Computed values

We ran PET-OMAD-S (machine-learned potential) on Ta₂YLaO₈ (P2, monoclinic) (uniaxially strained by +1% along [010]) and found that its volume is 13.2 Å^3/atom.
We ran r²SCAN on SnHfPb₂O₆ (R3m, rhombohedral) and found that its calculated band gap E_g is 3.46 eV.
When CdSnSeTe (Cm, monoclinic) is calculated with GGA-PBEsol, the volume is 26.5 Å^3/atom.
When In₂Sc₅N₇ (C2/m, monoclinic) (biaxial ε_∥ = -2.25%, (001) plane) is calculated with SCAN, the average electron effective mass is 0.41 m_e.